DFT results

| formula | space group | functional | electronic energy gap (DFT, rutile-type structure) [eV] |
|---|---|---|---|
| Cs2O (cesium monoxide) | Fm-3m | the relaxation of a second structure type (r2SCAN) | 0.34 |
| alpha-strontium dibromide | - | the relaxation of a second structure type (r2SCAN) | 5.11 |